Calculated properties

Pd3 Se4 V1 (P-43m, #215) / DFT-HSE06 / electronic density of states near the Fermi level (within about 0.2 eV): 0.827 states/eV per atom / elastic constant C11: 43.59 GPa / elastic constant C12: 32.92 GPa / elastic constant C44: -18.75 GPa
Al1 As3 B1 Ga1 (C222_1, #20) / PET-MAD-S 1.6 (machine-learned potential) / bulk modulus: 83 GPa